With PBE+D3(BJ), we obtain for AlB3P4 in P-6m2, No. 187 (remark: doubtful) a c of 13.89 Å.
With DFT (PBE), we obtain for CdB2ZrO6 in R-3, No. 148 an electron effective mass of 0.66 m0.
Calculations on Eu2OSe in R-3m, No. 166 with DFT (PBE) (remark: doubtful) yield a density of states N(E) averaged over approximately EF ± 0.2 eV of 0.615 states/eV per atom and a spin polarization around the Fermi energy of 87.53 %.
With PET-OMat-S (machine-learned potential), we obtain for rutile iron difluoride (-1% strain applied along the [100] axis) a total energy per atom referenced to zero strain of 0.198 meV atom⁻¹ and a σ_uniaxial (tensile > 0) of -0.488 GPa.